- H2 adsorbed at 13.4 Si nm⁻² precoverage on the Ni-terminated δ-Ni2Si(100) surface (axes b<a<c), slab area 1.05 × 10⁻¹⁴ cm² per cell: r²SCAN+rVV10//rev-vdW-DF2 (remark: the same calculation in rev-vdW-DF2 missed its lab check on clean surfaces) binding energy to the surface (negative if bound) -0.08 eV
- hexafluoroacetylacetone (enol) adsorbed on Si(100)-(2×1), with one NH2 and one H on each dimer, and every NH2 on the same side of the row, molecular adsorbate, areal density 0.85 nm⁻²: rev-vdW-DF2//r²SCAN+rVV10 (remark: not checked against measurements; at best metastable, as a reacted form is lower in r2SCAN+rVV10) ΔE_ads (negative means binding) -0.56 eV
- NbBr5* on Si-terminated NbSi2(10-12) precovered with 13.7 Si*/nm², slab area 1.53 × 10⁻¹⁴ cm² per cell: optB88-vdW//rev-vdW-DF2 (remark: the same calculation in rev-vdW-DF2 missed its lab check on clean surfaces; the surface itself rearranges; the layer has a lower arrangement that the search missed) binding energy to the surface (negative if bound) -1.95 eV
- Ta(NMe2)5 adsorbed on bare Al(111), coverage 0.91 per nm², intact: r²SCAN+rVV10 (remark: this method missed its lab check) ΔE_ads (negative means binding) -0.83 eV
- SiH3 adsorbed on bare monoclinic HfO2(-111), coverage 0.76 per nm², intact: RPBE-D3//r²SCAN+rVV10 (remark: not checked against measurements) ΔE_ads (negative means binding) -1.16 eV
- atomic Cl adsorbed on Si-terminated tetragonal MoSi2(112) precovered with 4.0 PF3 per nm², slab area 1.24 × 10⁻¹⁴ cm² per cell: r²SCAN+rVV10//rev-vdW-DF2 (remark: the same calculation in rev-vdW-DF2 missed its lab check on clean surfaces; the surface itself rearranges; the layer rearranges into a lower form than its reference; an adsorbed state may be short-lived; the layer has a lower arrangement that the search missed; the search may have missed a lower arrangement of the layer) binding energy to the surface (negative if bound) -4.13 eV
- H2 adsorbed on Mo(110) precovered with 1.7 PhMe per nm², slab area 1.75 × 10⁻¹⁴ cm² per cell: RPBE//rev-vdW-DF2 (remark: the same calculation in rev-vdW-DF2 missed its lab check on clean surfaces; the search may have missed a lower arrangement of the layer) binding energy to the surface (negative if bound) -0.13 eV
- N2H4 on Ir(211) with 1.8 preadsorbed CH2CHCH2 per nm², slab area 1.09 × 10⁻¹⁴ cm² per cell: RPBE//rev-vdW-DF2 (remark: the same calculation in rev-vdW-DF2 missed its lab check on clean surfaces) binding energy to the surface (negative if bound) -0.60 eV, shift in adsorption energy vs. the clean surface (positive if weaker) 0.63 eV
- EtOH adsorbed on fluorinated α-Al2O3(0001), with 5.1 terminal F and 5.1 bridging F per nm², coverage 0.73 per nm², intact: RPBE-D3//r²SCAN+rVV10 (remark: not checked against measurements; a bond of the surface opens) ΔE_ads (negative means binding) -1.34 eV
- CH3CHCHC(CH3)O on the θ-CuAl2(101) surface terminated by Al and Cu: r²SCAN+rVV10//rev-vdW-DF2 (remark: the same calculation in rev-vdW-DF2 missed its lab check) binding energy to the surface (negative if bound) -2.16 eV, formation energy relative to CH4(g), H2O(g) and H2(g) 3.92 eV
- dicobalt hexacarbonyl tert-butylacetylene adsorbed on GaN(0001), with OH on three in four of the top Ga atoms and H2O on the rest, molecular adsorbate, areal density 0.95 nm⁻²: ωB97M-V//r²SCAN+rVV10 (remark: not checked against measurements; the slab has an unscreened polarization field; the surface is metastable, as it has a lower form) ΔE_ads (negative means binding) -0.99 eV
- hexafluorobutadiene adsorbed on fluorinated bixbyite Y2O3(111), with 3.1 bridging F per nm², molecular adsorbate, areal density 0.52 nm⁻²: HSE06-D3//r²SCAN+rVV10 (remark: not checked against measurements; at best metastable, as a reacted form is lower in r2SCAN+rVV10) ΔE_ads (negative means binding) -2.11 eV
- HCHO/Ru(0001) precovered with dmbd at a density of 1.3 nm⁻², 1.59 nm² cell, dmbd: 2,3-dimethylbutadiene: optB88-vdW//rev-vdW-DF2 (remark: the same calculation in rev-vdW-DF2 missed its lab check on clean surfaces) binding energy to the surface (negative if bound) -1.46 eV
- adsorbed C2H6 on a hydroxylated rutile SnO2(110) slab with 4.7 terminal OH and 4.7 bridging OH per square nanometre, molecular adsorbate, areal density 0.78 nm⁻²: ωB97M-V//r²SCAN+rVV10 (remark: not checked against measurements; depends on the slab's thickness) ΔE_ads (negative means binding) -0.27 eV
- Rh(CH2CHCH2)(CO)2 on H-precovered Rh(111) (9.9 H/nm²), slab area 1.01 × 10⁻¹⁴ cm² per cell: rev-vdW-DF2 (remark: this method missed its lab check on clean surfaces) binding energy to the surface (negative if bound) -3.04 eV, shift in adsorption energy vs. the clean surface (positive if weaker) 0.23 eV
- hexafluorobutadiene adsorbed on chlorinated rutile TiO2(110), with 2.6 terminal Cl and 2.6 bridging Cl per nm², molecular adsorbate, areal density 0.87 nm⁻²: r²SCAN+rVV10 (remark: not checked against measurements; depends on the slab's thickness) ΔE_ads (negative means binding) -1.08 eV
- atomic F adsorbed on Si-terminated Mo3Si(110) precovered with 14.8 Si per nm², slab area 1.35 × 10⁻¹⁴ cm² per cell: rev-vdW-DF2 (remark: this method missed its lab check on clean surfaces; the surface itself rearranges; the layer rearranges into a higher form than its reference, and a lower one may exist; an adsorbed state may be short-lived; the layer has a lower arrangement that the search missed) binding energy to the surface (negative if bound) -5.22 eV, shift in adsorption energy vs. the clean surface (positive if weaker) -0.13 eV
- SiH4 adsorbed on Ru/Si-terminated CsCl-type RuSi(110) precovered with 13.4 O per nm², 0.97 nm² cell: rev-vdW-DF2 (remark: this method missed its lab check on clean surfaces; the surface itself rearranges; the layer rearranges into a lower form than its reference; it may split as it lands; may include a further rebuilding of the surface) binding energy to the surface (negative if bound) -0.24 eV
- Ti(N(CH3)2)2Cl2 adsorbed on Al-terminated γ-TiAl(110) precovered with 6.6 H per nm², slab area 1.37 × 10⁻¹⁴ cm² per cell: rev-vdW-DF2 (remark: this method missed its lab check on clean surfaces; the layer rearranges into a lower form than its reference) binding energy to the surface (negative if bound) -2.60 eV, shift in adsorption energy vs. the clean surface (positive if weaker) -0.28 eV
- CH4 on Si-terminated NiSi2(111) with 5.2 preadsorbed CH3 per nm², slab area 1.15 × 10⁻¹⁴ cm² per cell: rev-vdW-DF2 (remark: this method missed its lab check on clean surfaces) binding energy to the surface (negative if bound) -0.16 eV, shift in adsorption energy vs. the clean surface (positive if weaker) -0.04 eV
- freestanding monolayer h-BN with adsorbed SiHCl3, molecular adsorbate, areal density 0.74 nm⁻²: r²SCAN+rVV10 (remark: not checked against measurements) ΔE_ads (negative means binding) -0.36 eV
- MeOH adsorbed on α-cristobalite SiO2(101) with 4.9 Cl per nm², molecular adsorbate, areal density 0.61 nm⁻²: rev-vdW-DF2//r²SCAN+rVV10 (remark: not checked against measurements) ΔE_ads (negative means binding) -0.31 eV